Calculated properties

r2SCAN+rVV10 gives CH<sub>6</sub>MnN<sub>10</sub> (P2<sub>1</sub>/c, No. 14) a magnetic moment per atom of 0.0 μB/atom.
DFT-r2SCAN gives Al<sub>4</sub>Ca<sub>9</sub> (I4/m, No. 87) a magnetic moment per atom of 0.0 μB/atom.
r2SCAN+rVV10 gives CsLiNpBr5 (P-1) a magnetic moment per atom of 0.5 μB/atom.
DFT-r2SCAN predicts that TaAlEuO<sub>5</sub> (C2/c, No. 15) has a magnetic moment per atom of 0.9 μB/atom.